Computed values

compound & space group & system & method & avg. NN distance rNN [Å] & film thickness (nucleus to nucleus) [Å] & shortest interatomic distance [Å] \\
\hline
Ba₂SrZn₂Ga₂(112̄0) surface & No. 166 & thickness t = 11.2 Å & DFT-r2SCAN & 2.865 & 9.611 & 2.453 \\
Ca₂AgGaN(010) surface & No. 11 & thickness t = 5.4 Å & DFT-r2SCAN & 2.233 & 4.117 & 1.861 \\